Relaxed structures from a DFT study of Sc on Cu's site at the 1/2⟨110⟩ 60° dislocation in Cu (Fm-3m)

They can include metastable forms and reference structures, such as a clean host or a free molecule. Learned potentials proposed many of the starting structures, and made any amorphous part.

The defect in the dipole's cell (Cu629Sc), relaxed in PBEsol with the first 423 atoms held:
630
Lattice="38.3183 0 -0.6299 1.134 24.7042 0.6525 0 0 7.559" pbc="T T T"
Cu 37.302 9.267 -0.253
Cu 34.447 11.239 -0.177
Cu 25.798 4.902 -0.086
Cu 21.376 4.965 -0.121
Cu 16.905 5.121 -0.135
Cu 22.924 6.986 -0.073
Cu 27.272 6.958 -0.053
Cu 31.613 7.018 -0.056
Cu 18.603 7.118 -0.092
Cu 35.933 7.139 -0.117
Cu 33.022 9.123 -0.106
Cu 36.321 1.027 0.007
Cu 33.232 2.956 -0.027
Cu 37.722 3.107 0.033
Cu 30.205 4.933 -0.049
Cu 34.618 5.036 -0.019
Cu 24.434 9.028 -0.037
Cu 28.729 9.04 -0.048
Cu 20.152 9.137 -0.045
Cu 1.882 7.311 0.271
Cu 36.044 23.65 0.636
Cu 2.519 1.179 0.718
Cu 0.779 5.183 0.729
Cu 37.773 19.651 0.664
Cu 39.147 21.733 0.676
Cu 3.948 3.23 0.837
Cu 36.519 17.538 0.844
Cu 7.054 1.239 0.867
Cu 38.01 13.446 0.908
Cu 16.083 1.089 0.986
Cu 11.574 1.232 0.953
Cu 8.514 3.272 1.002
Cu 5.376 5.264 1.049
Cu 36.582 11.314 0.997
Cu 17.604 3.058 1.067
Cu 13.071 3.241 1.051
Cu 19.151 5.034 1.129
Cu 14.624 5.216 1.125
Cu 9.965 5.306 1.124
Cu 38.073 7.225 1.056
Cu 35.164 9.186 1.094
Cu 34.068 0.947 1.237
Cu 23.59 4.921 1.154
Cu 28.002 4.907 1.194
Cu 32.408 4.977 1.225
Cu 20.756 7.04 1.176
Cu 25.098 6.959 1.198
Cu 29.444 6.98 1.209
Cu 33.777 7.071 1.185
Cu 16.478 7.215 1.163
Cu 8.213 7.37 1.197
Cu 12.332 7.409 1.169
Cu 26.582 9.021 1.222
Cu 22.288 9.067 1.22
Cu 30.876 9.075 1.191
Cu 18.027 9.23 1.212
Cu 13.807 9.441 1.219
Cu 9.595 9.493 1.25
Cu 32.311 11.181 1.15
Cu 35.471 3.026 1.258
Cu 36.843 5.107 1.274
Cu 5.38 9.435 1.33
Cu 19.519 11.247 1.256
Cu 6.79 11.538 1.327
Cu 15.279 11.455 1.26
Cu 11.032 11.574 1.276
Cu 16.753 13.47 1.3
Cu 8.23 13.638 1.325
Cu 12.496 13.624 1.302
Cu 9.696 15.72 1.333
Cu 13.987 15.659 1.337
Cu 6.839 17.767 1.347
Cu 3.883 19.775 1.335
Cu 2.234 23.81 1.326
Cu 4.005 7.338 1.35
Cu 2.533 11.462 1.442
Cu 3.964 13.57 1.393
Cu 1.111 15.571 1.445
Cu 5.401 15.675 1.358
Cu 2.503 17.683 1.365
Cu 15.524 17.684 1.382
Cu 11.186 17.778 1.36
Cu 8.288 19.837 1.367
Cu 12.703 19.811 1.406
Cu 5.296 21.849 1.355
Cu 9.753 21.882 1.421
Cu 6.732 23.905 1.412
Cu 1.119 9.351 1.524
Cu 14.21 21.822 1.469
Cu 15.713 23.815 1.548
Cu 11.227 23.913 1.505
Cu 0.26 1.11 1.93
Cu 36.899 21.653 1.904
Cu 38.3 23.733 1.927
Cu 1.669 3.186 1.986
Cu 38.663 17.619 2.031
Cu 4.785 1.219 2.052
Cu 9.318 1.248 2.18
Cu 13.827 1.177 2.232
Cu 6.231 3.251 2.2
Cu 3.078 5.236 2.17
Cu 38.716 11.397 2.162
Cu 37.29 15.494 2.156
Cu 15.343 3.156 2.32
Cu 10.794 3.279 2.294
Cu 37.302 9.267 2.267
Cu 34.447 11.239 2.343
Cu 35.876 13.363 2.262
Cu 25.798 4.902 2.434
Cu 21.376 4.965 2.399
Cu 16.905 5.121 2.384
Cu 7.662 5.286 2.365
Cu 12.299 5.29 2.387
Cu 22.924 6.986 2.447
Cu 18.603 7.118 2.427
Cu 35.933 7.139 2.403
Cu 14.389 7.326 2.424
Cu 10.282 7.41 2.438
Cu 33.022 9.123 2.414
Cu 36.321 1.027 2.526
Cu 33.232 2.956 2.492
Cu 30.205 4.933 2.47
Cu 34.618 5.036 2.501
Cu 27.272 6.958 2.466
Cu 31.613 7.018 2.463
Cu 6.117 7.343 2.503
Cu 24.434 9.028 2.483
Cu 28.729 9.04 2.472
Cu 20.152 9.137 2.475
Cu 15.915 9.339 2.473
Cu 7.49 9.461 2.54
Cu 11.7 9.499 2.49
Cu 17.398 11.351 2.517
Cu 13.156 11.537 2.525
Cu 37.722 3.107 2.552
Cu 4.665 11.505 2.634
Cu 8.911 11.566 2.556
Cu 6.098 13.609 2.611
Cu 10.362 13.648 2.569
Cu 14.627 13.561 2.56
Cu 16.121 15.583 2.602
Cu 7.548 15.706 2.6
Cu 11.843 15.705 2.593
Cu 4.669 17.732 2.61
Cu 13.359 17.744 2.632
Cu 9.011 17.784 2.611
Cu 1.675 19.72 2.579
Cu 6.086 19.815 2.609
Cu 10.493 19.836 2.647
Cu 3.066 21.799 2.589
Cu 7.524 21.876 2.647
Cu 4.482 23.87 2.623
Cu 3.256 9.406 2.669
Cu 1.828 13.517 2.715
Cu 3.254 15.63 2.651
Cu 14.919 19.76 2.68
Cu 16.449 21.751 2.742
Cu 11.98 21.866 2.709
Cu 8.982 23.918 2.724
Cu 1.882 7.311 2.79
Cu 13.468 23.881 2.791
Cu 2.519 1.179 3.238
Cu 0.779 5.183 3.249
Cu 37.773 19.651 3.183
Cu 39.147 21.733 3.195
Cu 36.044 23.65 3.156
Cu 7.054 1.239 3.387
Cu 3.948 3.23 3.357
Cu 38.01 13.446 3.427
Cu 36.519 17.538 3.364
Cu 16.083 1.089 3.505
Cu 11.574 1.232 3.472
Cu 8.514 3.272 3.521
Cu 36.582 11.314 3.517
Cu 17.604 3.058 3.587
Cu 13.071 3.241 3.571
Cu 19.151 5.034 3.649
Cu 14.624 5.216 3.644
Cu 5.376 5.264 3.569
Cu 9.965 5.306 3.644
Cu 38.073 7.225 3.576
Cu 35.164 9.186 3.614
Cu 23.59 4.921 3.674
Cu 28.002 4.907 3.713
Cu 32.408 4.977 3.744
Cu 20.756 7.04 3.696
Cu 25.098 6.959 3.718
Cu 29.444 6.98 3.729
Cu 33.777 7.071 3.705
Cu 16.478 7.215 3.683
Cu 8.213 7.37 3.717
Cu 12.332 7.409 3.689
Cu 26.582 9.021 3.741
Cu 22.288 9.067 3.739
Cu 30.876 9.075 3.711
Cu 18.027 9.23 3.732
Cu 13.807 9.441 3.739
Cu 32.311 11.181 3.669
Cu 34.068 0.947 3.757
Cu 35.471 3.026 3.777
Cu 36.843 5.107 3.793
Cu 5.38 9.435 3.849
Cu 9.595 9.493 3.769
Cu 19.519 11.247 3.776
Cu 6.79 11.538 3.847
Cu 15.279 11.455 3.779
Cu 11.032 11.574 3.796
Cu 16.753 13.47 3.819
Cu 8.23 13.638 3.844
Cu 12.496 13.624 3.822
Cu 2.234 23.81 3.846
Cu 4.005 7.338 3.87
Cu 3.964 13.57 3.913
Cu 5.401 15.675 3.878
Cu 9.696 15.72 3.853
Cu 13.987 15.659 3.857
Cu 2.503 17.683 3.885
Cu 15.524 17.684 3.902
Cu 6.839 17.767 3.866
Cu 11.186 17.778 3.88
Cu 3.883 19.775 3.854
Cu 8.288 19.837 3.887
Cu 12.703 19.811 3.925
Cu 5.296 21.849 3.875
Cu 9.753 21.882 3.941
Cu 6.732 23.905 3.932
Cu 1.119 9.351 4.043
Cu 2.533 11.462 3.961
Cu 1.111 15.571 3.965
Cu 14.21 21.822 3.989
Cu 11.227 23.913 4.024
Cu 15.713 23.815 4.068
Cu 0.26 1.11 4.449
Cu 36.899 21.653 4.424
Cu 38.3 23.733 4.447
Cu 1.669 3.186 4.505
Cu 38.663 17.619 4.55
Cu 4.785 1.219 4.571
Cu 9.318 1.248 4.7
Cu 6.231 3.251 4.719
Cu 3.078 5.236 4.69
Cu 38.716 11.397 4.681
Cu 37.29 15.494 4.676
Cu 13.827 1.177 4.751
Cu 15.343 3.156 4.84
Cu 10.794 3.279 4.814
Cu 37.302 9.267 4.786
Cu 35.876 13.363 4.781
Cu 21.376 4.965 4.919
Cu 16.905 5.121 4.904
Cu 7.662 5.286 4.885
Cu 12.299 5.29 4.907
Cu 18.603 7.118 4.947
Cu 35.933 7.139 4.922
Cu 14.389 7.326 4.943
Cu 33.022 9.123 4.934
Cu 34.447 11.239 4.862
Cu 36.321 1.027 5.046
Cu 33.232 2.956 5.012
Cu 25.798 4.902 4.953
Cu 30.205 4.933 4.99
Cu 34.618 5.036 5.02
Cu 22.924 6.986 4.966
Cu 27.272 6.958 4.986
Cu 31.613 7.018 4.983
Cu 6.117 7.343 5.022
Cu 10.282 7.41 4.958
Cu 24.434 9.028 5.003
Cu 28.729 9.04 4.992
Cu 20.152 9.137 4.994
Cu 15.915 9.339 4.992
Cu 11.7 9.499 5.01
Cu 17.398 11.351 5.037
Cu 13.156 11.537 5.045
Cu 37.722 3.107 5.072
Cu 7.49 9.461 5.06
Cu 8.911 11.566 5.076
Cu 6.098 13.609 5.131
Cu 10.362 13.648 5.089
Cu 14.627 13.561 5.08
Cu 16.121 15.583 5.122
Cu 7.548 15.706 5.12
Cu 11.843 15.705 5.113
Cu 4.669 17.732 5.129
Cu 9.011 17.784 5.13
Cu 1.675 19.72 5.099
Cu 6.086 19.815 5.129
Cu 3.066 21.799 5.109
Cu 4.482 23.87 5.142
Cu 3.256 9.406 5.188
Cu 4.665 11.505 5.153
Cu 1.828 13.517 5.234
Cu 3.254 15.63 5.17
Cu 13.359 17.744 5.151
Cu 10.493 19.836 5.167
Cu 14.919 19.76 5.199
Cu 7.524 21.876 5.167
Cu 11.98 21.866 5.229
Cu 8.982 23.918 5.244
Cu 1.882 7.311 5.31
Cu 16.449 21.751 5.262
Cu 13.468 23.881 5.311
Cu 37.773 19.651 5.703
Cu 39.147 21.733 5.715
Cu 36.044 23.65 5.675
Cu 2.519 1.179 5.758
Cu 0.779 5.183 5.768
Cu 7.054 1.239 5.907
Cu 3.948 3.23 5.877
Cu 38.01 13.446 5.947
Cu 36.519 17.538 5.883
Cu 16.083 1.089 6.025
Cu 11.574 1.232 5.992
Cu 8.514 3.272 6.041
Cu 36.582 11.314 6.036
Cu 17.604 3.058 6.107
Cu 13.071 3.241 6.09
Cu 5.376 5.264 6.088
Cu 38.073 7.225 6.096
Cu 35.164 9.186 6.133
Cu 23.59 4.921 6.194
Cu 28.002 4.907 6.233
Cu 19.151 5.034 6.168
Cu 14.624 5.216 6.164
Cu 9.965 5.306 6.164
Cu 20.756 7.04 6.215
Cu 25.098 6.959 6.237
Cu 29.444 6.98 6.249
Cu 33.777 7.071 6.224
Cu 16.478 7.215 6.202
Cu 8.213 7.37 6.236
Cu 12.332 7.409 6.209
Cu 30.876 9.075 6.231
Cu 32.311 11.181 6.189
Cu 34.068 0.947 6.277
Cu 35.471 3.026 6.297
Cu 32.408 4.977 6.264
Cu 36.843 5.107 6.313
Cu 26.582 9.021 6.261
Cu 22.288 9.067 6.259
Cu 18.027 9.23 6.251
Cu 13.807 9.441 6.258
Cu 9.595 9.493 6.289
Cu 19.519 11.247 6.296
Cu 15.279 11.455 6.299
Cu 11.032 11.574 6.316
Cu 16.753 13.47 6.339
Cu 12.496 13.624 6.342
Cu 4.005 7.338 6.389
Cu 5.38 9.435 6.369
Cu 6.79 11.538 6.367
Cu 3.964 13.57 6.433
Cu 8.23 13.638 6.364
Cu 5.401 15.675 6.397
Cu 9.696 15.72 6.373
Cu 13.987 15.659 6.377
Cu 2.503 17.683 6.404
Cu 15.524 17.684 6.422
Cu 6.839 17.767 6.386
Cu 11.186 17.778 6.4
Cu 3.883 19.775 6.374
Cu 8.288 19.837 6.406
Cu 12.703 19.811 6.445
Cu 5.296 21.849 6.395
Cu 2.234 23.81 6.365
Cu 2.533 11.462 6.481
Cu 1.111 15.571 6.484
Cu 14.21 21.822 6.509
Cu 9.753 21.882 6.461
Cu 6.732 23.905 6.452
Cu 11.227 23.913 6.544
Cu 1.119 9.351 6.563
Cu 15.713 23.815 6.588
Cu 36.899 21.653 6.944
Cu 0.26 1.11 6.969
Cu 1.669 3.186 7.025
Cu 38.3 23.733 6.966
Cu 4.785 1.219 7.091
Cu 38.663 17.619 7.07
Cu 9.318 1.248 7.22
Cu 6.231 3.251 7.239
Cu 3.078 5.236 7.209
Cu 38.716 11.397 7.201
Cu 37.29 15.494 7.196
Cu 13.827 1.177 7.271
Cu 10.794 3.279 7.334
Cu 35.876 13.363 7.301
Cu 15.343 3.156 7.359
Cu 7.662 5.286 7.405
Cu 12.299 5.29 7.426
Cu 6.117 7.343 7.542
Cu 14.389 7.326 7.463
Cu 10.282 7.41 7.478
Cu 15.915 9.339 7.512
Cu 11.7 9.499 7.53
Cu 7.49 9.461 7.58
Cu 17.398 11.351 7.556
Cu 13.156 11.537 7.565
Cu 8.911 11.566 7.595
Cu 10.362 13.648 7.61
Cu 14.627 13.561 7.599
Cu 16.121 15.583 7.641
Cu 7.548 15.706 7.64
Cu 11.843 15.705 7.633
Cu 4.669 17.732 7.649
Cu 1.675 19.72 7.619
Cu 6.086 19.815 7.648
Cu 3.066 21.799 7.628
Cu 3.256 9.406 7.708
Cu 4.665 11.505 7.673
Cu 6.098 13.609 7.651
Cu 3.254 15.63 7.69
Cu 13.359 17.744 7.671
Cu 9.011 17.784 7.651
Cu 10.493 19.836 7.686
Cu 14.919 19.76 7.72
Cu 7.524 21.876 7.688
Cu 11.98 21.866 7.75
Cu 4.482 23.87 7.662
Cu 1.828 13.517 7.754
Cu 16.449 21.751 7.781
Cu 8.982 23.918 7.763
Cu 13.468 23.881 7.83
Cu 18.333 0.999 -0.263
Cu 22.824 0.862 -0.229
Cu 19.848 2.977 -0.185
Cu 27.317 0.822 -0.149
Cu 31.819 0.886 -0.054
Cu 24.317 2.872 -0.144
Cu 28.771 2.869 -0.081
Cu 30.179 11.136 -0.064
Cu 31.613 13.24 -0.093
Cu 25.911 11.075 -0.016
Cu 21.642 11.163 -0.004
Cu 27.37 13.141 -0.006
Cu 23.11 13.187 0.028
Cu 28.794 15.261 0.007
Cu 30.176 17.391 0.022
Cu 24.569 15.2 0.058
Cu 20.364 15.39 0.083
Cu 26.022 17.184 0.136
Cu 21.907 17.412 0.128
Cu 23.859 19.458 0.2
Cu 28.715 19.463 0.22
Cu 25.452 21.501 0.304
Cu 22.456 23.565 0.326
Cu 33.251 19.517 0.446
Cu 30.093 21.505 0.397
Cu 26.977 23.496 0.397
Cu 31.523 23.535 0.534
Cu 34.641 21.576 0.595
Cu 20.579 0.922 1.008
Cu 35.159 15.407 1.001
Cu 25.07 0.822 1.066
Cu 22.084 2.917 1.088
Cu 26.544 2.855 1.146
Cu 33.744 13.291 1.093
Cu 29.56 0.836 1.162
Cu 30.998 2.9 1.209
Cu 28.049 11.089 1.225
Cu 29.49 13.199 1.221
Cu 30.903 15.307 1.206
Cu 32.278 17.401 1.156
Cu 23.774 11.103 1.253
Cu 25.24 13.138 1.275
Cu 20.992 13.272 1.296
Cu 26.7 15.169 1.31
Cu 22.47 15.294 1.335
Cu 18.249 15.488 1.345
Cu 28.074 17.379 1.334
Cu 23.969 17.324 1.379
Cu 19.808 17.507 1.393
Cu 21.594 19.519 1.444
Cu 17.129 19.684 1.428
Cu 26.268 19.4 1.477
Cu 23.179 21.511 1.515
Cu 18.682 21.668 1.492
Cu 30.963 19.483 1.55
Cu 27.75 21.437 1.565
Cu 24.7 23.529 1.623
Cu 20.204 23.644 1.573
Cu 29.23 23.488 1.717
Cu 32.363 21.52 1.763
Cu 35.537 19.577 1.857
Cu 33.782 23.578 1.856
Cu 34.397 17.447 2.235
Cu 22.815 0.88 2.287
Cu 18.333 1 2.257
Cu 19.848 2.977 2.336
Cu 27.311 0.812 2.369
Cu 24.318 2.87 2.375
Cu 28.769 2.865 2.438
Cu 31.614 13.242 2.426
Cu 33.027 15.342 2.376
Cu 31.812 0.88 2.465
Cu 25.911 11.078 2.503
Cu 30.18 11.133 2.456
Cu 21.642 11.163 2.515
Cu 27.376 13.132 2.514
Cu 23.113 13.19 2.549
Cu 28.795 15.284 2.521
Cu 30.167 17.399 2.544
Cu 18.874 13.368 2.559
Cu 24.577 15.216 2.579
Cu 20.363 15.388 2.603
Cu 26.02 17.256 2.621
Cu 21.906 17.412 2.649
Cu 17.677 17.598 2.65
Cu 23.913 19.45 2.689
Cu 28.642 19.451 2.724
Cu 19.345 19.601 2.695
Cu 25.457 21.457 2.791
Cu 20.923 21.583 2.759
Cu 22.449 23.572 2.845
Cu 17.956 23.732 2.822
Cu 30.055 21.481 2.916
Cu 26.967 23.471 2.918
Cu 33.266 19.517 2.964
Cu 34.642 21.576 3.113
Cu 31.507 23.522 3.053
Cu 20.579 0.92 3.53
Cu 35.159 15.407 3.521
Cu 25.069 0.825 3.585
Cu 22.084 2.915 3.613
Cu 33.744 13.291 3.612
Cu 29.559 0.834 3.68
Cu 26.544 2.856 3.664
Cu 30.998 2.9 3.727
Cu 28.049 11.089 3.748
Cu 29.49 13.2 3.735
Cu 30.904 15.306 3.723
Cu 32.283 17.398 3.672
Cu 23.773 11.103 3.773
Cu 25.24 13.14 3.795
Cu 20.993 13.272 3.816
Cu 26.699 15.18 3.804
Cu 22.471 15.295 3.854
Cu 18.249 15.488 3.865
Cu 23.969 17.326 3.901
Cu 28.077 17.374 3.869
Cu 19.808 17.507 3.911
Cu 26.256 19.382 3.899
Cu 21.596 19.519 3.946
Cu 30.979 19.48 4.049
Cu 17.129 19.684 3.952
Cu 23.177 21.517 4.018
Cu 18.681 21.668 4.013
Cu 27.737 21.42 4.116
Cu 24.692 23.547 4.113
Cu 20.204 23.644 4.094
Cu 29.225 23.483 4.236
Cu 32.37 21.52 4.279
Cu 35.534 19.578 4.379
Cu 33.786 23.579 4.374
Cu 22.823 0.863 4.81
Cu 18.333 0.999 4.776
Cu 34.398 17.447 4.757
Cu 27.312 0.821 4.887
Cu 24.317 2.873 4.895
Cu 19.849 2.976 4.855
Cu 31.613 13.241 4.946
Cu 33.027 15.341 4.896
Cu 31.819 0.886 4.983
Cu 28.77 2.868 4.957
Cu 25.911 11.076 5.023
Cu 30.18 11.136 4.975
Cu 21.642 11.163 5.035
Cu 27.37 13.144 5.031
Cu 28.795 15.262 5.034
Cu 23.111 13.188 5.068
Cu 18.875 13.368 5.079
Cu 24.57 15.203 5.099
Cu 20.364 15.389 5.122
Cu 26.024 17.198 5.107
Cu 30.183 17.385 5.058
Cu 21.906 17.413 5.171
Cu 17.678 17.598 5.169
Cu 28.735 19.448 5.233
Cu 23.859 19.461 5.182
Cu 19.36 19.602 5.214
Cu 25.433 21.523 5.272
Cu 20.93 21.581 5.28
Cu 17.958 23.731 5.342
Cu 30.101 21.5 5.431
Cu 26.969 23.495 5.436
Cu 22.455 23.565 5.369
Cu 33.255 19.517 5.484
Cu 34.643 21.576 5.634
Cu 31.527 23.534 5.569
Cu 20.58 0.92 6.049
Cu 35.159 15.408 6.041
Cu 25.07 0.829 6.106
Cu 22.086 2.911 6.13
Cu 33.744 13.291 6.132
Cu 29.58 0.857 6.201
Cu 26.544 2.857 6.185
Cu 31.004 2.908 6.247
Cu 30.9 15.304 6.246
Cu 32.283 17.398 6.195
Cu 23.774 11.103 6.291
Cu 28.048 11.093 6.265
Cu 25.241 13.136 6.314
Cu 29.488 13.199 6.257
Cu 20.991 13.271 6.335
Cu 26.694 15.182 6.336
Cu 22.469 15.296 6.373
Cu 18.25 15.488 6.384
Cu 23.988 17.341 6.418
Cu 28.098 17.326 6.374
Cu 19.807 17.507 6.432
Sc 26.297 19.406 6.468
Cu 21.608 19.52 6.474
Cu 17.133 19.684 6.469
Cu 23.204 21.502 6.547
Cu 18.682 21.668 6.532
Cu 30.972 19.482 6.582
Cu 27.851 21.525 6.622
Cu 20.206 23.643 6.613
Cu 24.709 23.524 6.652
Cu 32.372 21.523 6.801
Cu 29.279 23.537 6.757
Cu 35.531 19.577 6.898
Cu 33.787 23.581 6.895
Cu 34.398 17.447 7.277
Cu 33.026 15.341 7.416
Cu 18.875 13.369 7.599
Cu 17.678 17.599 7.689
Cu 19.36 19.602 7.734
Cu 20.932 21.581 7.797
Cu 17.958 23.731 7.862
